{"formula": "CHOH adsorbate on Ir(111) precovered with ethylcyclopentadienyl at an areal density of 1.2 nm⁻²", "case": "surface cell area 1.61 nm²", "xc": "r2SCAN+rVV10//rev-vdW-DF2", "remark": "the same calculation in rev-vdW-DF2 missed its lab check on clean surfaces; the clean surface's cell may differ in width", "change in adsorption energy from the clean surface (positive if weaker) [eV]": 0.14}